Simulation summary

- mono-H-terminated Si(111), one H per top-layer Si, etch step (*Si)3SiBr + Br(g) → (*Si)2SiBr2 + *Si• (Br• breaking the Si-Si back bond), 1.15 nm² cell: r2SCAN+rVV10 (remark: its electronic state is in doubt; the etchant has already bound at the start; the saddle may be that of another motion; without the halogen atom's spin-orbit coupling) ZPE(TS) − ZPE(separated reactants) -0.02 eV
- amorphous Al2O3 with 7.2 OH per nm², full inhibitor layer of ethanol (bound by EtOH + OH* → C2H5O* + H2O), 1.11 nm² cell, 5.4 molecules per nm²: HSE06-D3(BJ)//r2SCAN+rVV10 (remark: r2SCAN+rVV10 missed its lab check on layers' densities and losses; one patch of a glass that a learned potential made; the slab has a lower form) total reaction energy of the layer divided by its number of molecules -0.10 eV, reaction energy for returning the most weakly bound molecule to the layer 0.02 eV
- m-ZrO2(-111), clean surface, ligand transfer O* + SO2Cl2 → O-SO2Cl* + Cl*, which hands Cl to a top Zr atom (originally bonded to 6 O), 1.33 nm² cell: transition-state theory on HSE06-D3(BJ)//r2SCAN+rVV10 (remark: not checked against measurements) log10 of the rate per empty site in s⁻¹ for gas-phase reactant at 1 Torr crossing the barrier at 150 °C 4.5, log10 of the rate per empty site in s⁻¹ for gas-phase reactant at 1 Torr crossing the barrier at 250 °C 3.8, log10 of the rate per empty site in s⁻¹ for gas-phase reactant at 1 Torr crossing the barrier at 350 °C 3.3, log10 of the kinetic constant in s⁻¹ for the adsorbed molecule passing over the barrier at 150 °C 5.5, log10 of the kinetic constant in s⁻¹ for the adsorbed molecule passing over the barrier at 250 °C 6.8, log10 of the kinetic constant in s⁻¹ for the adsorbed molecule passing over the barrier at 350 °C 7.7
- CoSi2 (space group Fm-3m, No. 225), Zr dopant on a Si site: DFT-PBEsol (remark: not checked against measurements) formation energy above that of the most favorable Zr site, at the Co-rich extreme where the formation energy of a native defect falls to zero 0.00 eV, formation energy above that of the most favorable Zr site, at the Si-rich extreme where the formation energy of a native defect falls to zero 0.31 eV, relative formation energy of Zr (most stable site = 0) at chemical potentials midway between the two limits 0.10 eV
- amorphous In-Ga-Zn oxide (In:Ga:Zn = 10:1:1), In atom (bonded to 6 O; 2.97 Å from the defect) at interstitial H (charge -1; as H on metal; nearest metals In at 1.9 Å, In at 1.9 Å, In at 2.4 Å, Zn at 2.7 Å and In at 3.0 Å): DFT-r2SCAN (remark: not checked against measurements; a learned potential made the glass; usually not the lowest form at this charge; without the cell's charged background, about 0.2 eV higher per unit of positive charge; with the core hole its sign may differ) initial-state In 1s core-level binding energy shift relative to the In average in the defect-free film -0.46 eV, initial-state chemical shift of the In 1s XPS binding energy from the same atom's defect-free value -0.07 eV
- amorphous indium gallium zinc oxide with an atomic ratio of In:Ga:Zn = 1:1:2, O atom (bonded to 2 Ga and 1 Zn; to 1 In and 2 Ga without the defect; 2.88 Å from the defect) at interstitial H (charge -1; as a hydroxyl; nearest metals In at 2.5 Å, In at 2.6 Å, Zn at 2.6 Å, Zn at 2.8 Å and In at 2.9 Å): LAK on r2SCAN geometries (remark: such values missed their lab check; a learned potential made the glass; metals trap two of the electrons, and in HSE06 such forms are almost never as stable as charge +1; the sign means little, as η is near 1) ¹⁷O QCC (C_Q) -4.31 MHz
- rutile GeO2 (space group P42/mnm), H on O's site, with the pure elements as reservoirs: rev-vdW-DF2 with HSE06 band edges (remark: not checked against measurements) midgap formation energy 3.15 eV, stable charge state q at midgap EF 1 e
- surface reaction CH3C_ads → CH3_ads + C_ads over Rh(211): r2SCAN+rVV10//rev-vdW-DF2 (remark: the same calculation in rev-vdW-DF2 missed its lab check; the slab's lower magnetic state isn't used) forward barrier Ea,fwd, referenced to the adsorbed reactant 1.22 eV
- fluorinated anatase TiO2(101), with 10.3 F per nm², ligand transfer F* + TiCl4 → Cl* + TiFCl3, which hands Cl to a top Ti atom (originally bonded to 4 O and 2 F), 1.16 nm² cell: transition-state theory on ωB97M-V//r2SCAN+rVV10 (remark: r2SCAN+rVV10 missed its lab check on barriers; a lower path may exist) log10 of the rate per empty site in s⁻¹ for gas-phase reactant at 1 Torr crossing the barrier at 150 °C -5.4, log10 of the rate per empty site in s⁻¹ for gas-phase reactant at 1 Torr crossing the barrier at 250 °C -4.2, log10 of the rate per empty site in s⁻¹ for gas-phase reactant at 1 Torr crossing the barrier at 350 °C -3.3, log10 of the kinetic constant in s⁻¹ for the adsorbed molecule passing over the barrier at 150 °C 1.6, log10 of the kinetic constant in s⁻¹ for the adsorbed molecule passing over the barrier at 250 °C 3.5, log10 of the kinetic constant in s⁻¹ for the adsorbed molecule passing over the barrier at 350 °C 4.8
- VSi2 (space group P6222), H migration by the interstitial mechanism: DFT-r2SCAN (remark: not checked against measurements) diffusion barrier along [001] without ZPE correction 0.42 eV, energy barrier to diffusion along [001] with zero-point correction 0.38 eV
- aqueous C3H5NO2S²⁻, singlet; ligand, in any protonation state: L-cysteinate: ωB97M-V/SMD//B3LYP-D4 with 12 explicit outer waters average total IAO charge on the outer-sphere water molecules -0.77 e
- Ga(OH)2(H2O)–AsH2 + H2O (aqueous Ga–As cleavage, GaAs cluster model), 3 further explicit waters, in pure water, hydrolysis: PBE0-D3(BJ)/SMD//B3LYP-D4 (remark: this method missed its lab check; rough, as its top isn't a saddle; the metal has fewer neighbors than in many solids, so may react far more easily than its film; the metal may hold too few waters; ωB97M-V's barriers on metals are below measured ones) ΔG‡ at 25 °C (maximum rise in G from the reactants or any prior minimum) 100.3 kJ/mol, log10 of the per-bond transition state theory rate in s⁻¹ at 25 °C in pure H2O -4.8
- gas-phase reaction MoHCl3(PMe3)2 → MoCl2(PMe3)2 + HCl: r2SCAN-D4//PBE0-D3(BJ) (remark: not checked against measurements; the products need a change of spin) single-step barrier height in enthalpy at 298 K 189.9 kJ/mol
- one F atom replacing one O atom in amorphous In-Ga-Zn oxide (In:Ga:Zn atomic ratio 5:1:6), mean over sites: DFT-r2SCAN (remark: a learned potential made the glass; not checked against measurements) energy of reaction of ½F2 with the oxygen vacancy of charge 0 to give a filled site of charge +1 (Fermi level at the bottom of the conduction band, negative if energetically favourable) -4.68 eV
- GaP, Au dopant on a Ga site, net spin 2 μB at charge 0 and 1 μB at charge -1: r2SCAN + one-dimensional multiphonon theory with HSE06 coupling (remark: the spin is unsure; from an extrapolated curve; other routes probably dominate; such values missed their lab check badly, and real capture can be far faster) direct nonradiative multiphonon hole capture cross section at T = 300 K, initial charge state -1 4.4e-16 cm²
- elementary step Al(C2H5)2* + TaI5* → Al(C2H5)2I* + TaI4* on Al-terminated Al3Ta(110): harmonic transition-state theory on optB88-vdW//rev-vdW-DF2 (remark: the same calculation in rev-vdW-DF2 missed its lab check on barriers; a lower minimum lies just before the saddle; further bonds break past the saddle) log10 of the forward rate constant in s⁻¹ at 200 °C, per site at unit coverages 13.0, log10 of the forward rate constant in s⁻¹ at 300 °C, per site at unit coverages 13.1, log10 of the forward rate constant in s⁻¹ at 400 °C, per site at unit coverages 13.1
- surface reaction SiCl3CH3(a) → SiCl2CH3(a) + Cl(a) on the Si termination of TiSi(210) (unit cell axes b < c < a): rev-vdW-DF2 (remark: this method missed its lab check) forward barrier Ea,fwd, referenced to the adsorbed reactant 0.33 eV, transition-state energy referenced to the vapor-phase reactant -0.29 eV
- 4H-SiC (space group P6_3mc, No. 186), Mo dopant on a Si site, on the quasi-cubic site of Si, net spin 1 μB at charge +1 and 2 μB at charge 0: HISS (remark: from an extrapolated curve; such barriers missed their lab check, and real ones can be far lower) ΔEb for hole capture, q = 0 (classical, from potential energy curves along the configuration coordinate) 0.59 eV
- dissociation of adsorbed SiH2F into adsorbed SiHF and H on Ir(111): RPBE//rev-vdW-DF2 (remark: not checked against measurements) ΔE of reaction with adsorbates at infinite separation -1.02 eV
- Zr (space group P6_3/mmc, No. 194), O interstitial, most stable site, O next to 6 Zr, O taken from H2O with release of H2: RPBE on rescaled r2SCAN geometries (remark: the same calculation in r2SCAN missed its lab check on heats of solution) dissolution energy neglecting zero-point vibrations -2.70 eV, impurity solution energy after r2SCAN zero-point correction -2.92 eV
- γ-Nb4N3 (space group I4/mmm, No. 139), r2SCAN structure: r2SCAN + Boltzmann transport with a constant mean free path (remark: this method missed its lab check; a component's sign depends on the scattering that is assumed; the bands' parts of the mean Hall coefficient nearly cancel, so unequal scattering could change even its sign) weak-field ordinary Hall coefficient at 295 K with the magnetic field along the a axis 0.527 ×10⁻¹⁰ m³/C, ordinary Hall resistivity per unit field ρH/B at 295 K for weak B along c (negative for electron-like conduction) -0.121 ×10⁻¹⁰ m³/C, directional mean of the ordinary Hall coefficient for ωcτ ≪ 1 at 295 K (RH < 0 for electrons) 0.311 ×10⁻¹⁰ m³/C
- InGaZnO4 quenched into the amorphous state at 3 K ps⁻¹, In atom (bonded to 6 O at 2.09 to 2.29 Å) (the higher in coupling of 2 such), defect-free, quenched sample 8: DFT-r2SCAN (remark: such values missed their lab check, which had only other elements; a learned potential made the glass) ¹¹⁵In quadrupolar coupling constant C_Q 121 MHz, electric field gradient asymmetry parameter 0.77
- SiI2N(C(CH3)(NCH3))(CH3)(a) fragmentation to SiIN(C(CH3)(NCH3))(CH3)(a) + I(a) on (011)-oriented IrSi with a terminating layer of Si (axes chosen so that b < a < c): harmonic transition-state theory on RPBE//rev-vdW-DF2 (remark: no saddle, as the path falls straight to the products) log10 of the forward rate constant in s⁻¹ at 200 °C 9.6, log10 of the forward rate constant in s⁻¹ at 300 °C 10.0, log10 of the forward rate constant in s⁻¹ at 400 °C 10.3, log10 of the site-normalized backward rate constant in s⁻¹ at unit coverages, 300 °C 1.2
- the gas-phase reaction Sc(OiPr)3 → Sc(OH)(OiPr)2 + propene: transition-state theory on r2SCAN-D4//PBE0-D3(BJ) (remark: not checked against measurements) decadic logarithm of k∞ in s⁻¹ at a temperature of 200 °C -15.3, decadic logarithm of k∞ in s⁻¹ at a temperature of 300 °C -10.3, decadic logarithm of k∞ in s⁻¹ at a temperature of 400 °C -6.8